DFT results

Task: estimate the DFT-r2SCAN result for a sulfur-on-oxygen substitution paired with an indium-on-hafnium substitution in monoclinic hafnium oxide (P2₁/c, No. 14) (charge +3, at a 4-fold site of O, C1 symmetry, local vibrational mode: the highest of 2, mainly a stretch of O-S) (remark: its lab check passed, but had no case like this; may lie within the host's longitudinal optical band).
Answer: harmonic vibrational wavenumber 864 1/cm, harmonic LVM frequency with the defect's S as S-34 instead of S-32 858 1/cm and ¹⁸O-labelled mode wavenumber in the harmonic approximation (label replacing one ¹⁶O at 1.59 Å from the S of the defect) 842 1/cm

Task: estimate the DFT-r2SCAN result for Ti on Si's site next to interstitial C in 4H-SiC (P63mc) (4H polytype, charge +2, Cs symmetry, local vibrational mode: the 2nd highest of 2, mainly a stretch of Si-C, in a phonon gap) (remark: its lab check passed, but had no case like this).
Answer: harmonic vibrational wavenumber 657 1/cm, ω_harm (¹²C → ¹³C at the defect's C) 648 1/cm and harmonic LVM frequency ω with one ³⁰Si instead of ²⁸Si at a distance of 1.88 Å from the defect C atom 653 1/cm

Q: What does rev-vdW-DF2 give for the band of the symmetric N-H stretch of weakly hydrogen-bonded NH2 bonded to Al and Mo (one mode per cell) at the reacting site after the step N-H* + MoO2Cl2 → N-MoO2Cl* + HCl on NH₂/H-terminated AlN(101̄0) (one NH₂ on each surface Al, one H on each surface N) (cell area 0.9 nm²) (remark: the product may have lower forms)?
A: The ω_harm is 3267 1/cm.

Q: What does PBEsol at r²SCAN's lattice give for a phosphorus-on-silicon substitution paired with a carbon-on-silicon substitution in β-silicon nitride (P6₃/m, No. 176) (charge -1, C1 symmetry, local vibrational mode: the highest of 5, mainly a stretch of N-P)?
A: The harmonic vibrational wavenumber is 1277 1/cm.

Q: What does PBEsol at r²SCAN's lattice give for carbon in an interstitial position paired with a substitutional nitrogen dopant in silicon (charge -1, C1 symmetry, local vibrational mode: the 3rd highest of 5)?
A: The harmonic frequency calculated in the 64-atom host supercell with one k-point is 664 1/cm.

Task: estimate the HSE06 at r²SCAN's lattice result for hydrogen in an interstitial position paired with a nitrogen-on-oxygen substitution in β-gallium oxide (C2/m, No. 12) (charge 0, at a 3-fold site of O, Cs symmetry, local vibrational mode: the 2nd highest of 3, a bend or wag of H across its bond to N).
Answer: harmonic vibrational wavenumber 1226 1/cm

Task: estimate the RPBE at r²SCAN's lattice result for a hafnium-on-aluminum substitution paired with a carbon-on-oxygen substitution in α-alumina (charge -1, C1 symmetry, local vibrational mode: the 2nd highest of 2) (remark: its lab check passed, but had no case like this).
Answer: harmonic vibrational wavenumber 930 1/cm

Q: What does HSE06 at r²SCAN's lattice give for an oxygen vacancy paired with a boron-on-silicon substitution in quartz (silica) (P3₂21, No. 154) (charge +1, C1 symmetry, local vibrational mode: the 3rd highest of 4, in a phonon gap) (remark: its lab check passed, but had no case like this)?
A: The harmonic vibrational wavenumber is 939 1/cm.

Task: estimate the ωB97X-D3(BJ) result for gaseous Mo(OH)⁺ (quintet, cation of: hydroxomolybdenum).
Answer: harmonic vibrational frequency of mode 1 of 3 (ascending order) 577 1/cm, harmonic vibrational frequency of mode 2 of 3 (ascending order) 775 1/cm and harmonic vibrational frequency of mode 3 of 3 (ascending order) 3844 1/cm

Task: estimate the ωB97X-D3(BJ) result for gaseous IrF2Cl⁺ (quartet, cation of: chlorodifluoroiridium) (remark: a ground state's spin is unsure).
Answer: harmonic vibrational frequency of mode 1 of 6 (ascending order) 150 1/cm, harmonic vibrational frequency of mode 2 of 6 (ascending order) 185 1/cm, harmonic vibrational frequency of mode 3 of 6 (ascending order) 201 1/cm, harmonic vibrational frequency of mode 4 of 6 (ascending order) 493 1/cm, harmonic vibrational frequency of mode 5 of 6 (ascending order) 762 1/cm and harmonic vibrational frequency of mode 6 of 6 (ascending order) 774 1/cm

Q: What does RPBE at r²SCAN's lattice give for hydrogen in an interstitial position paired with a hafnium-on-zirconium substitution in monoclinic zirconia (P2₁/c, No. 14) (charge +1, C1 symmetry, local vibrational mode: the highest of 2, mainly a stretch of O-H)?
A: The harmonic vibrational wavenumber is 3444 1/cm.

Task: estimate the ωB97X-D3(BJ) result for gaseous WHF2 (name: difluorohydridotungsten) (remark: a ground state's spin is unsure).
Answer: harmonic vibrational frequency of mode 1 of 6 (ascending order) 156 1/cm, harmonic vibrational frequency of mode 2 of 6 (ascending order) 174 1/cm, harmonic vibrational frequency of mode 3 of 6 (ascending order) 580 1/cm, harmonic vibrational frequency of mode 4 of 6 (ascending order) 686 1/cm, harmonic vibrational frequency of mode 5 of 6 (ascending order) 726 1/cm and harmonic vibrational frequency of mode 6 of 6 (ascending order) 2006 1/cm

Task: estimate the ωB97X-D3(BJ) result for gaseous V(O)H2⁻ (triplet, anion of: dihydridooxovanadium).
Answer: harmonic vibrational frequency of mode 1 of 6 (ascending order) 408 1/cm, harmonic vibrational frequency of mode 2 of 6 (ascending order) 447 1/cm, harmonic vibrational frequency of mode 3 of 6 (ascending order) 593 1/cm, harmonic vibrational frequency of mode 4 of 6 (ascending order) 1027 1/cm, harmonic vibrational frequency of mode 5 of 6 (ascending order) 1412 1/cm and harmonic vibrational frequency of mode 6 of 6 (ascending order) 1442 1/cm

Q: What does r²SCAN+rVV10 give for a gain peak (mostly the symmetric C-H stretch of CH3 bonded to N) in the infrared difference spectrum (after less before, reacting groups only, field normal to the surface, 20 cm-1 line width) of the step Si-H* + Hf(NMe2)4 → Si-Hf(NMe2)3* + HNMe2 on (2×1)-reconstructed Si₀.₅Ge₀.₅(100) surface with each dimer atom capped by a single H (cell area 1.2 nm²) (remark: one random arrangement of the alloy; the product may have lower forms)?
A: The ω_harm is 2944 1/cm.

Q: What does rev-vdW-DF2 give for the band of the O-H stretch of hydrogen-bonded OH bonded to In and Zn (one mode per cell) on a-InGaZnO₄ surface at a coverage of 6.9 OH/nm² (cell area 1.2 nm²) (remark: such values missed their lab check in r2SCAN+rVV10; one small patch, and a learned potential made the glass)?
A: The ω_harm is 3478 1/cm.

Q: What does DFT-r2SCAN give for Sc on Hf's site next to interstitial H in HfZrO4 (Pc) (polar orthorhombic phase, Hf and Zr in alternate (001) planes, charge -2, C1 symmetry, local vibrational mode: the highest of 3)?
A: The harmonic vibrational wavenumber is 1545 1/cm and the harmonic LVM frequency ω after D-for-H substitution at the defect is 1104 1/cm.